an optimally tuned hybrid (PBE-based, with a spin-orbit correction) predicts that K2LiSb3O9 (space group #147) has an offset of the lowest direct gap above the band gap, calculated with the optimally tuned hybrid of 0.12 eV.
an optimally tuned hybrid (PBE-based) predicts that CaF2 (space group P4/nmm) has an offset of the lowest direct gap above the band gap, calculated with the optimally tuned hybrid of 0.08 eV, a tuned short-range exact-exchange mixing parameter of 44.3 % and a second central moment of the Wannier function used in the tuning procedure of 0.65 Å².
an optimally tuned hybrid (PBE-based) predicts that post-aragonite CaCO3 has an offset of the lowest direct gap above the band gap, calculated with the optimally tuned hybrid of 0.15 eV, a tuned short-range exact-exchange mixing parameter of 33.6 % and a second central moment of the Wannier function used in the tuning procedure of 1.80 Å².
an optimally tuned hybrid (PBE-based, with a spin-orbit correction) predicts that Nowotny–Juza LiMgAs has an offset of the lowest direct gap above the band gap, calculated with the optimally tuned hybrid of 0.58 eV.
an optimally tuned hybrid (PBE-based, with a spin-orbit correction) predicts that K9SrMo5TcO24 (space group #1) has an offset of the lowest direct gap above the band gap, calculated with the optimally tuned hybrid of 0.00 eV.
an optimally tuned hybrid (PBE-based, with a spin-orbit correction) predicts that sodium indium selenide (NaInSe2) (space group #166) has an offset of the lowest direct gap above the band gap, calculated with the optimally tuned hybrid of 0.28 eV.